Computed values

1. Cu4Ga3AlO8 in P-3m1, substitutional N impurity at the O site (site 1 of 4), 12.5% N substitution: r2SCAN net spin moment of the cell 1 μB, largest spin moment on one atom 0.529 μB
2. Cd7ZnSe5Te3 in P3m1, neutral Cd monovacancy (site 6 of 7), supercell size: 48 atoms: PBEsol (remark: doubtful) net spin moment of the cell 0.163 μB, largest spin moment on one atom 0.031 μB
3. Ti2VO5 in C2/c, substitutional Hf impurity at the Ti site, 1 of 8 replaced: r2SCAN net spin moment of the cell 12 μB, largest spin moment on one atom 2.016 μB
4. ramsdellite TiO2 in Pnma, substitutional Re impurity at the Ti site, 1 of 8 replaced: LDA net spin moment of the cell 3.001 μB, largest spin moment on one atom 1.972 μB
5. Cd2AlBiO6 in R3, neutral Cd vacancy (site 1 of 2), 40-atom cell: HLE16 net spin moment of the cell 2 μB, largest spin moment on one atom 0.295 μB
6. open-framework Si (Si24) in Cmcm, substitutional Be dopant (site 2 of 3), 1.67% Be substitution: PBEsol (remark: doubtful) net spin moment of the cell 0.245 μB, largest spin moment on one atom 0.023 μB
7. pinchite (Hg5O4Cl2), substitutional N impurity at the O site, 1 of 16 replaced: PBEsol net spin moment of the cell 1 μB, largest spin moment on one atom 0.571 μB
8. spinel MnFe2O4 in Fd-3m, Ru substituting for Fe, 1 in 8: HSE06 (remark: doubtful) net spin moment of the cell 50 μB, largest spin moment on one atom 4.555 μB
9. orthorhombic LaTaO4, substitutional Ba impurity at the La site, 1 of 4 replaced: r2SCAN net spin moment of the cell 1 μB, largest spin moment on one atom 0.489 μB
10. Mg3Cd3S4Te2 in P3m1, substitutional Sb impurity at the Te site (next to 3 Cd and 1 Mg), 1 of 8 replaced: LDA (remark: doubtful: the moment doesn't fit the electron count, so bands are partly filled on this k-mesh) net spin moment of the cell 0.673 μB, largest spin moment on one atom 0.135 μB
11. In2Ga5AlP8 in P3m1, neutral P monovacancy (site 6 of 8), supercell size: 48 atoms: PBEsol (remark: doubtful) net spin moment of the cell 0.429 μB, largest spin moment on one atom 0.031 μB
12. Sc4N2Se3 in C2/m, substitutional Ge impurity at the N site, 1 of 6 replaced: PBEsol net spin moment of the cell 1 μB, largest spin moment on one atom 0.254 μB
13. SrBi2O4 in C2/m, substitutional Pd impurity at the Bi site (site 2 of 2), 1 of 8 replaced: LDA net spin moment of the cell 0.999 μB, largest spin moment on one atom 0.396 μB
14. Rb2ReFCl5 in I4mm, S substituting for Cl (site 1 of 2), 1 in 20: r2SCAN net spin moment of the cell 9 μB, largest spin moment on one atom 1.615 μB
15. ordered Ga0.5Al0.5P in C2, neutral P-on-Ga antisite defect (site 1 of 4), supercell size: 32 atoms: HSE06 (remark: doubtful) net spin moment of the cell 0.000 μB
16. Na2AuCoO4 in Amm2, substitutional N impurity at the O site (5-fold site), 1 of 16 replaced: LDA+U (remark: not the ground state) net spin moment of the cell 9 μB, largest spin moment on one atom 2.037 μB
17. NaTaOCl4, neutral Na monovacancy in a sheet, supercell size: 28 atoms: r2SCAN net spin moment of the cell 1 μB, largest spin moment on one atom 0.068 μB
18. RbGaCr2O8 in C2/m, Ca substituting for Rb, 1 in 4: r²SCAN+rVV10 net spin moment of the cell 1 μB, largest spin moment on one atom 0.369 μB
19. ScSnF5 in C2/c, neutral F monovacancy (next to 1 Sc and 1 Sn), supercell size: 28 atoms: MS1 net spin moment of the cell 1 μB, largest spin moment on one atom 0.345 μB
20. CrPO5, substitutional Si impurity at the P site in a sheet, 1 of 4 replaced: r²SCAN+rVV10 net spin moment of the cell 3 μB, largest spin moment on one atom 0.706 μB
21. Mg2CdZnO4 in Pm, neutral Cd vacancy (site 2 of 2), 32-atom cell: WC net spin moment of the cell 1.997 μB, largest spin moment on one atom 0.501 μB
22. FrMnSb in P4/nmm, substitutional Ge impurity at the Sb site, 1 of 8 replaced: r2SCAN net spin moment of the cell 1 μB, largest spin moment on one atom 4.403 μB
23. CaMoO4 in I41/amd, substitutional Nb impurity at the Mo site, 1 of 6 replaced: r2SCAN net spin moment of the cell 1 μB, largest spin moment on one atom 0.218 μB
24. MnTiF6 in Fm-3m, Cl substituting for F, 1 in 24: r²SCAN+rVV10 net spin moment of the cell 20 μB, largest spin moment on one atom 4.375 μB